DFT results

According to DFT-PBEsol, ScInN2 (P4/mmm, #123) (remark: doubtful) has a hole effective mass mh* harmonically averaged over directions of 0.519 mₑ.
At the vdW-DF-cx level, Sr4AlVO8 (C2/m, #12) (remark: doubtful) shows a hole effective mass mh* harmonically averaged over directions of 2.940 mₑ.
At the vdW-DF-C09 level, silver iron oxide (AgFeO2) (Cmcm, #63) (+3% uniaxial strain along [100]) shows a maximum atom-resolved spin moment of 3.813 Bohr magnetons.
At the MACE-MPA-0 (machine-learned potential) level, Ti2MoN3 (P-3m1, #164) shows a shear modulus (VRH average) of 103.4 GPa, a Young's modulus (Voigt–Reuss–Hill average) of 273.2 GPa, a C11 of 414.7 GPa, a C12 of 184.4 GPa, a C13 of 211.5 GPa and a C33 of 279.6 GPa.
According to SCAN, BaSiCO (P3m1, #156) (remark: doubtful: it includes the strain energy of another functional's geometry) has a ΔEf of -0.96 eV atom⁻¹.
According to DFT-r2SCAN, Hf2TaNbC4 (C2/m, #12) has a mean atomic volume of 11.8 Å³/atom.
At the DFT-PBE level, cubic SrSnO3 (Pm-3m) (-1% uniaxial strain along [111]) shows a hole effective mass mh* harmonically averaged over directions of 1.025 mₑ, an E_strain of 0.966 meV per atom and a uniaxial normal stress (compression negative) of -2.063 GPa.
At the PBE+D3(BJ) level, PtS2 (P-3m1) (+2% uniaxial strain along [1-100]) shows a ⟨ε⊥⟩ of -0.797 %.
At the DFT-PBEsol level, YGa3 (Pm-3m) shows a ΔEf of -0.58 eV atom⁻¹.
At the DFT-PBE level, Ti5SiN8 (I-4, #82) shows a mean atomic volume of 12.3 Å³/atom.
According to vdW-DF-cx, AuZn2 (I4/mmm, #139) (+1.5% uniaxial strain along [110]) has an electronic density of states near the Fermi level (within about 0.2 eV) of 0.238 states/eV per atom and a mean carrier speed at the Fermi energy of 12.10 10⁵ m/s.
At the PET-OMAD-S (machine-learned potential) level, SnGe2SeTe2 (P3m1, #156) (-1.5% biaxial strain in the (0001) plane) shows a mean atomic volume of 26.0 Å³/atom.
At the DFT (LDA) level, indium sesquitelluride (In2Te3) (Cc, #9) shows a theoretical electronic band gap of 0.34 eV. Experimentally, In2Te3 (α, cubic, F-43m) has a band gap of 1.02 eV.
According to SevenNet-0 (machine-learned potential), Fe3Co4 (R-3m, #166) (+2.4% uniaxial strain along [11-20]) has an E_strain of -1.589 meV per atom and a uniaxial normal stress (compression negative) of 1.782 GPa.
According to DFT-r2SCAN, lithium metaniobate (LiNbO3) (C2/m, #12) has an energy difference ΔE with respect to the R-3c phase of 27.78 meV per atom.
According to MACE-MPA-0 (machine-learned potential), InBPSb (Pmm2, #25) has a ΔEf of 0.10 eV atom⁻¹.